Calculated properties

## Fe-Pt-Ni compound Fe4Pt3Ni (space group P4/mmm, No. 123), (110) slab, 3.8 Å thick film
PBEsol results
work function: 5.03 eV

## lanthanum ruthenium germanide (LaRuGe3) (space group I4mm, No. 107), (100) slab, 4.4 Å thick film
optB88-vdW results
work function: 4.20 eV

## ScVO3 (space group Pnma), (001) surface, 10.0 Å film
PBEsol results
work function: 3.44 eV

## strontium bismuth fluoride (Sr2BiF2), (101) surface slab, roughly 8 angstroms thick, using the ordered phase's crystallographic axes
PBEsol results
remark: doubtful
work function: 2.17 eV

## molybdenum cobalt germanide (MoCoGe), (001) surface slab, ≈14-Å-thick layer with the outermost Mo substituted by Hf, indices in the ordered crystal's lattice basis
r2SCAN results
remark: doubtful
work function: 3.90 eV

## V5Sn (space group Cmmm), (100) surface, 8.7 Å film
r2SCAN results
work function: 4.80 eV

## Ba-Cu-Al compound BaCu2Al, (11-20) surface slab, roughly 13 angstroms thick, using the ordered phase's crystallographic axes
PBEsol results
work function: 3.19 eV

## Ir-Ni compound Ir2Ni, (001) surface slab, around 12 Å thick, {110} surface in the parent cubic setting
HSE06 results
work function: 4.61 eV

## vanadium oxide (V2O3) (space group C2/m, No. 12), (100) slab, 9.9 Å thick film
PBEsol results
work function: 5.04 eV
measured: V2O3 (R-3c): work function = 4.9 eV (photoemission spectroscopy)

## Sr2Pd, (001) film, about 10 Å thick, with La for the outermost Sr
PBEsol+SOC results
work function: 2.56 eV

## TaS2, As substituting for S in a sheet, 1 in 24
r2SCAN+SOC results
work function: 5.23 eV

## Ta-W compound Ta10W (space group C2/m, No. 12), (001) slab, 6.2 Å thick film
r2SCAN results
work function: 3.78 eV

## Ti-V-Ir compound TiV2Ir (space group Ama2, No. 40), (110) slab, 5.9 Å thick film
r2SCAN results
work function: 4.05 eV

## Zr-Ag-Al compound ZrAgAl (space group Cmcm, No. 63), (110) slab, 9.1 Å thick film
r2SCAN-L results
work function: 3.25 eV

## Sc-Au-Ag compound ScAuAg (space group I4mm, No. 107), (110) slab, 5.0 Å thick film
HSE06 results
work function: 3.76 eV

## Ti-Co-Al compound TiCoAl4, (010) surface slab, ≈10-Å-thick layer with the outermost Al substituted by Pt, indices in the ordered crystal's lattice basis
r2SCAN-L results
work function: 4.49 eV

## silver telluride (Ag3Te) (space group Pm-3m, No. 221), (111) slab, 9.8 Å thick film
HSE06 results
work function: 4.49 eV

## Mg-Pd-Zn compound Mg3PdZn (space group C2/m, No. 12), (110) slab, 8.7 Å thick film
r2SCAN results
work function: 3.51 eV

## Pd-Au-Ag compound Pd2Au8Ag (space group C2/m, No. 12), (100) slab, 14.0 Å thick film
PBEsol results
work function: 4.96 eV

## Sc2InN3 (space group P4/nmm), (100) surface, 9.6 Å film
PBEsol results
work function: 3.65 eV

## Sc5As4S (space group I4/m, No. 87), (100) slab, 8.5 Å thick film
HSE06 results
work function: 3.73 eV

## SnHgS2 (space group P-1), (100) surface, 11.2 Å film
LDA results
work function: 5.37 eV

## Cu3Al (space group P63/mmc), (0001) surface, 8.4 Å film
r2SCAN results
work function: 4.79 eV

## Fe-Ni compound Fe2Ni5 (space group C2/m, No. 12), (100) slab, 15.0 Å thick film
PBEsol results
work function: 4.90 eV